Computed values

Formula	Space group	System	Method	Remark	Result
L12 Ni₃Sn	-	-	r2SCAN meta-GGA	-	DOS near EF (about ±0.4 eV) 0.790 states/eV per atom
Ba₃SbO₆	R3̄	Sb-site Sn, 1 in every 4 substituted	DFT (PBEsol)	-	DOS near EF (about ±0.4 eV) 0.879 states/eV per atom
LaMnSiN	P4/nmm	-	DFT-LDA	-	DOS near EF (about ±0.4 eV) 0.532 states/eV per atom; near-EF spin polarization 24.34 %; maximum site-projected spin moment 1.484 μ_B
MnCu2Ga	P4/mmm	-	r²SCAN+rVV10	-	DOS near EF (about ±0.4 eV) 0.361 states/eV per atom; maximum site-projected spin moment 3.594 μ_B
CaC₆	P6₃/mmc	-	MS-B86bl	-	DOS near EF (about ±0.4 eV) 0.189 states/eV per atom
MgZrRh	Pnma	Pd substituting for Rh, 1 in 8	DFT (PBEsol)	-	DOS near EF (about ±0.4 eV) 0.616 states/eV per atom
Ag₃VF₈	C222	-	DFT-LDA	-	DOS near EF (about ±0.4 eV) 0.511 states/eV per atom
A15 Cr3Rh	Pm-3n	Hf substituting for Rh, 25% Hf	r2SCAN meta-GGA	-	DOS near EF (about ±0.4 eV) 1.147 states/eV per atom
Sr₂Au₃Ag	Fmmm	-	TM	-	DOS near EF (about ±0.4 eV) 0.359 states/eV per atom
Nb3W5	Im-3m	neutral W vacancy (next to 8 W), 32-atom cell	HSE03	-	DOS near EF (about ±0.4 eV) 0.604 states/eV per atom
NbW₃S₈	Pm	S-site Cl (site 7 of 8), 1 in every 32 substituted	r²SCAN+D3(BJ)	-	DOS near EF (about ±0.4 eV) 0.215 states/eV per atom
GaAl₃N₃As	P3m1	neutral vacant N site (next to 1 Al and 3 Ga), 32 atoms per supercell	HSE06 hybrid DFT	-	DOS near EF (about ±0.4 eV) 0.105 states/eV per atom
Sr2In7Ge	P-4m2	neutral Sr interstitial, 30-atom cell	DFT (PBEsol)	-	DOS near EF (about ±0.4 eV) 0.424 states/eV per atom
Hf₁₀Ge₇	P3̄1m	neutral vacant Hf site (site 2 of 3), 34 atoms per supercell	HSE06 hybrid DFT	-	DOS near EF (about ±0.4 eV) 0.457 states/eV per atom
Zr5S8	R-3m	Cl substituting for S (4-fold site), 1 in 32	DFT (PBEsol)	-	DOS near EF (about ±0.4 eV) 0.404 states/eV per atom
Zr₆IrSn₂	P6̄2m	Sn-site Ga, 1 in every 6 substituted	r2SCAN meta-GGA	-	DOS near EF (about ±0.4 eV) 0.934 states/eV per atom
La₂CuGa₄Al₃	P4̄m2	neutral vacant Al site (5-fold site), 30 atoms per supercell	r²SCAN+rVV10	doubtful: the average over energy may be far from the value at the Fermi level itself, and can even change the other way	DOS near EF (about ±0.4 eV) 0.286 states/eV per atom
Zr₃GeN	Cmcm	Zr-site Mo (14-fold site), 1 in every 18 substituted	r2SCAN meta-GGA	-	DOS near EF (about ±0.4 eV) 0.423 states/eV per atom
palladium silicide (Pd₂Si)	P31m	Pd-site Sn (4-fold site), 1 in every 18 substituted	DFT (PBEsol)	-	DOS near EF (about ±0.4 eV) 0.253 states/eV per atom
ScHfZr5Ti	Amm2	-	r2SCAN meta-GGA	-	DOS near EF (about ±0.4 eV) 0.920 states/eV per atom; ScHfZr₆–ScHfTi₆ mixing energy (Amm2 endmembers as reference) 14.36 meV/atom
Sc₄AuGa₃	P4/mmm	Au-site Pt, 1 in every 4 substituted	TASK	-	DOS near EF (about ±0.4 eV) 0.461 states/eV per atom
VMoC	Pca2₁	C-site S, 1 in every 8 substituted	DFT (PBEsol)	-	DOS near EF (about ±0.4 eV) 0.625 states/eV per atom
CuTl2PbN6O12	Fmmm	neutral Cu-on-Tl antisite, 44-atom cell	DFT-LDA	-	DOS near EF (about ±0.4 eV) 0.213 states/eV per atom; total spin moment per cell 0.000 μ_B; maximum site-projected spin moment 0.000 μ_B
Ru₂AlSi	P4/mmm	-	r2SCAN meta-GGA	-	DOS near EF (about ±0.4 eV) 0.411 states/eV per atom
IrRh₂Ni₂Al₅	R3m	Al-site Si (next to 1 Ir, 1 Ni and 6 Rh), with 20% silicon	HSE06 hybrid DFT	-	DOS near EF (about ±0.4 eV) 0.201 states/eV per atom
In₃S₄	I4₁/amd	-	r2SCAN meta-GGA	-	DOS near EF (about ±0.4 eV) 0.322 states/eV per atom
cubic Laves phase TiCo₂	-	Ti-site Ga, 1 in every 8 substituted	DFT (PBEsol)	-	DOS near EF (about ±0.4 eV) 1.392 states/eV per atom
La₄InTe₃	I4/mmm	In-site Ga, 1 in every 4 substituted	HISS	-	DOS near EF (about ±0.4 eV) 0.314 states/eV per atom
Zr₄Ir₄Cu₄Al₃Ga	P4̄3m	-	r2SCAN meta-GGA	-	DOS near EF (about ±0.4 eV) 0.585 states/eV per atom; ZrIrCuAl–ZrIrCuGa mixing energy (F4̄3m endmembers as reference) -0.935 meV/atom
AgZn₅	P6̄2m	-	OFR2	-	DOS near EF (about ±0.4 eV) 0.190 states/eV per atom
WPt2	Immm	Si substituting for W, 1 in 9	HSE12	-	DOS near EF (about ±0.4 eV) 0.350 states/eV per atom
Zr3Co2In3	P31m	neutral In interstitial, 24-atom cell	DFT (PBEsol)	-	DOS near EF (about ±0.4 eV) 0.666 states/eV per atom